Crystal, Theory, Remark, Bond dissociation energy at 0 K [eV]
the gas-phase dissociation Zr(tBu)Cl3 → Zr(tBu)Cl2 + Cl, B2GP-PLYP-D3(BJ)//ωB97X-D3(BJ), not checked against measurements, 5.14
the gas-phase dissociation LaCl2(NHMe) → LaCl2 + NHMe, r²SCAN-D4//ωB97X-D3(BJ), not checked against measurements, 3.69
removal of one oxygen atom from an isolated Ti(O)H molecule to leave TiH, ωB97M-V//ωB97X-D3(BJ), "not checked against measurements; unsure, as CCSD(T) disagrees", 6.90
gas-phase atomization of RuS to Ru + S, ωB97M-V//ωB97X-D3(BJ), not checked against measurements; an atom's spin-orbit lowering may be too small, 3.92
the gas-phase dissociation AlPhCl2 → AlCl2 + Ph, B2GP-PLYP-D3(BJ)//ωB97X-D3(BJ), not checked against measurements, 4.08
removal of one chlorine atom from an isolated CoFCl2 molecule to leave CoFCl, B2GP-PLYP-D3(BJ)//ωB97X-D3(BJ), not checked against measurements, 1.73
the gas-phase dissociation MoH(CO)5 → MoH(CO)4 + CO, PBE0-D3(BJ)//ωB97X-D3(BJ), not checked against measurements, 1.54
gas-phase dissociation P(NMe2)2 → P(NMe2) + NMe2, PBE0-D3(BJ)//ωB97X-D3(BJ), not checked against measurements, 2.74
removal of one chlorine atom from an isolated BCl2(OH2) molecule to leave BCl(OH2), CCSD(T)//ωB97X-D3(BJ), "not checked against measurements; a ligand is only loosely held, with no true bond", 3.50
the gas-phase dissociation GeH(OMe) → GeH + OCH3, r²SCAN-D4//ωB97X-D3(BJ), not checked against measurements, 3.62
gas-phase dissociation SiCl4(PMe3) → SiCl3(PMe3) + Cl, PBE0-D3(BJ)//ωB97X-D3(BJ), not checked against measurements, 4.08
the gas-phase dissociation SnCl(OMe) → Sn(OMe) + Cl, CCSD(T)//ωB97X-D3(BJ), not checked against measurements, 4.16
removal of one chlorine atom from an isolated GaCl(PH3) molecule to leave Ga(PH3), r²SCAN-D4//ωB97X-D3(BJ), not checked against measurements, 4.58
gas-phase dissociation MoOCl(OiPr) → MoOCl + OiPr, B2GP-PLYP-D3(BJ)//ωB97X-D3(BJ), not checked against measurements, 4.36
removal of one bromine atom from an isolated IrBr2 molecule to leave IrBr, CCSD(T)//ωB97X-D3(BJ), "not checked against measurements; includes a large, rough spin-orbit shift", 3.41
removal of one hydrogen atom from an isolated BH2(OH2) molecule to leave BH(OH2), ωB97M-V//ωB97X-D3(BJ), not checked against measurements; a structure keeps a stray imaginary mode; the neutral has a lower form, 3.69